TaNb$_{2}$MoCo$_{12}$ in I4mm, neutral tantalum-on-cobalt antisite defect (site 1 of 4), 32-atom host supercell | DFT-r2SCAN | density of states within about 0.4 eV of the Fermi level 0.806 states/eV per atom
In$_{2}$GeS(110) surface in I$\bar{4}$2d, 4.2 Å thick film | sX-LDA | calculated smallest direct gap 1.777 eV
Ta$_{4}$CoP in I422, neutral vacant phosphorus site, 24-atom host supercell | PBEsol+DMFT | largest lasting moment of a d shell in the paramagnet 0.153 μB | largest instantaneous moment of a d shell 1.460 μB
ScIBr in P2$_{1}$/m | DFT (LDA) | density of states within about 0.4 eV of the Fermi level 0.730 states/eV per atom
CsMg$_{3}$CdAs$_{3}$ in Pmm2, neutral interstitial fluorine atom, 32-atom host supercell | DFT-PBEsol | calculated widest gap near the Fermi level 1.085 eV | calculated gap between filled and empty levels 0.000 eV
barium bismuth oxyborate (BaBiBO$_{4}$) in C2/m, neutral native oxygen interstitial, 42-site supercell, all Δμ = 0 relative to the elemental phases | optB88-vdW (remark: doubtful: it includes the strain energy of another functional's geometry) | formation energy 0.30 eV
Pd$_{4}$Au$_{3}$In$_{2}$(001) surface in C2/m, 8.3 Å thick film | DFT-PBEsol | surface energy 1.42 J/m2
chalcopyrite-type zinc silicon diphosphide, antimony incorporated on the silicon sublattice, 1 out of 8 | r2SCAN+SOC | calculated widest gap near the Fermi level 1.111 eV | calculated gap between filled and empty levels 0.000 eV [lab value: undoped ZnSiP2 (chalcopyrite, I-42d): band gap 2.07 eV (pseudodirect)]
Zr$_{2}$Rh$_{3}$Si in R$\bar{3}$m | DFT-HSE06 | density of states within about 0.4 eV of the Fermi level 0.447 states/eV per atom
BaSbAs in P3m1, Si substituting for As, 1 in 9 | DFT-PBEsol | density of states within about 0.4 eV of the Fermi level 0.366 states/eV per atom
Ca$_{2}$Mg$_{3}$Ir(10$\bar{1}$0) surface in P6$_{3}$/mmc, 15.3 Å thick film | DFT-PBEsol | density of states within about 0.2 eV of the Fermi level 0.644 states/eV per atom
As$_{2}$OS$_{2}$ in P1 | SevenNet-0+D3(BJ) (machine-learned potential) | bulk modulus 20 GPa
InGaAl3N5 in Cm, Ge substituting for Al (site 2 of 3), 1 in 9 | DFT-r2SCAN | lattice constant a 10.62 Å | lattice constant b 3.194 Å | lattice constant c 7.892 Å | mean distance from the doped site to its 4 nearest neighbours 1.902 Å | change in volume per atom 1.340 %
A15 V$_{3}$Al, bismuth incorporated on the aluminum sublattice, 1 out of 8 | DFT-PBEsol | substitution energy 0.89 eV
Y$_{2}$HfIr$_{3}$ in P4/mmm | r2SCAN+SOC | density of states within about 0.4 eV of the Fermi level 0.466 states/eV per atom
Ca$_{2}$PtAl$_{3}$ in R$\bar{3}$m, magnesium incorporated on the calcium sublattice, x_Mg = 25% | LAK | density of states within about 0.4 eV of the Fermi level 0.385 states/eV per atom
Ta$_{5}$MoC$_{5}$ in P1 | PET-MAD-S 1.6 (machine-learned potential) | shear modulus (Hill average) 107.1 GPa | Young's modulus (Hill average) 273.8 GPa | highest zone-centre vibration of the computed cell 653.0 cm⁻¹ | energy of mixing from Mo6C5 and Ta6C5 in the C2/m structure 5.758 meV/atom | Poisson's ratio (Hill average) 0.278 | longitudinal speed of sound in a polycrystal 5.074 km/s
Ta$_{2}$VO$_{6}$ in P4$_{2}$/mnm, lutetium incorporated on the tantalum sublattice, 1 out of 8 | DFT-HSE06 (remark: not the ground state) | calculated gap between filled and empty levels 0.195 eV | net spin moment of the cell 10 μB | largest spin moment on one atom 2.199 μB
Sr$_{2}$YS$_{3}$ in P$\bar{3}$m1, neutral vacant sulfur site (next to 6 Sr), 24-site supercell, all Δμ = 0 relative to the elemental phases | DFT-r2SCAN | formation energy 5.27 eV
RbCuC$_{2}$ in P4$_{2}$/mmc, boron incorporated on the carbon sublattice, 1 out of 16 | DFT-PBEsol (remark: doubtful) | net spin moment of the cell 0.333 μB | largest spin moment on one atom 0.063 μB
AgCu4Al2 in I4/mmm, (100) surface, 4.5 Å film | r2SCAN+D3(BJ)-ATM (remark: doubtful) | density of states within about 0.2 eV of the Fermi level 0.422 states/eV per atom
tetragonal Ru2Si3 in P-4c2 | TPSSh | calculated band gap 0.89 eV [lab value: band gap 0.44 eV (tetragonal, high-temperature phase, above 1200 K, high-temperature resistivity)]
Pd6Sb2P in P-62m, (10-10) surface, 6.0 Å film | PET-MAD-S 1.6 (machine-learned potential) | surface energy 0.97 J/m2
Ta$_{2}$Ti$_{3}$C$_{5}$ in Immm | DFT-r2SCAN | formation energy -0.99 eV/atom